Calculated properties

In₄AsP₃S₈Se₈ in C2, No. 5 by GGA-PBEsol → mh* (harmonic average over directions) 0.663 m_0, enthalpy of mixing ΔH_mix from the C2 end members InPS₂Se₂ and InAsS₂Se₂ 0.371 meV/atom
LiBa₂AlS₄ in P2₁/m, No. 11 by r²SCAN+D4 → mh* (harmonic average over directions) 0.791 m_0